Calculated properties

Calculations on KNaO6OsRu (R-3) with r2SCAN+rVV10 yield an E_form of -1.4 eV per atom.
Calculations on CSY2 (P63/mmc) with HSE06 hybrid DFT yield an E_form of -1.4 eV per atom.